DFT results

Formula, Symmetry, Functional, Result
Ge2AsS2, C2/m, r2SCAN+D4, calculated Kane energy E_P of the lowest direct interband transition 0.00 eV
InNbS2 (indium niobium sulfide), P-6m2, "phonons alone in r2SCAN, at 300 K", electron mean free path λ (300 K) 5.4 nm